DFT results

Calculations on SnPbSSe in R3m with PET-OMAD-S (machine-learned potential) (remark: without LO-TO splitting) yield a highest-frequency Γ mode without LO–TO splitting of 183 cm^-1.
Measurements on TiO2 (P42/mnm) find a highest zone-centre phonon of 826 cm⁻¹ (rutile, single crystal, B2g mode). With GGA-PBEsol, we obtain for rutile titanium(IV) oxide (remark: without LO-TO splitting) a highest-frequency Γ mode without LO–TO splitting of 794 cm^-1.